LiAg2PSe4 (I-42m) was studied in M06-SX (remark: doubtful: it includes the strain energy of another functional's geometry), where its alloy formation enthalpy from the I-42m parent compounds Li3PSe4 and Ag3PSe4 equals 7.521 meV atom⁻¹.
Within M06-SX, Li2AgPSe4 (I-42m) (remark: doubtful: it includes the strain energy of another functional's geometry) is found to have an alloy formation enthalpy from the I-42m parent compounds Li3PSe4 and Ag3PSe4 of -16.67 meV atom⁻¹.